Computed values

| Formula | Space group | Functional | Remark | Result |
|---|---|---|---|---|
| Cu3AsS4 | P-43m | DFT-HSE06 | - | mean density of states in a window of roughly ±0.4 eV centred on EF 0.142 states/eV per atom |
| MgHfNi2Bi2 | I-42d | optB88-vdW | doubtful: it includes the strain energy of another functional's geometry | ΔHf -0.25 eV atom⁻¹ |